{"compound": "Cr4AlB4", "space_group": "Immm", "method": "GGA-PBEsol", "magnetic moment [μB/atom]": 0.00}
{"compound": "LuGaO3", "space_group": "P63cm, No. 185", "method": "Boltzmann equation in r²SCAN", "share of the lattice thermal conductivity that is tunnelling between modes at 300 K by the Boltzmann equation in r2SCAN [%]": 4.06, "ratio of the best direction's lattice thermal conductivity to the worst's at 300 K by the Boltzmann equation in r2SCAN": 1.21, "lattice thermal conductivity in its worst direction at 300 K by the Boltzmann equation in r2SCAN [W/(m K)]": 14.30, "mean width of the phonons, as a share of their frequency, at 300 K by the Boltzmann equation in r2SCAN [%]": 1.86, "mean lattice thermal conductivity at 300 K by the Boltzmann equation in r2SCAN [W/(m K)]": 15.30, "mean lattice thermal conductivity in r2SCAN at 300 K in grains of 20 nm [W/(m K)]": 3.8}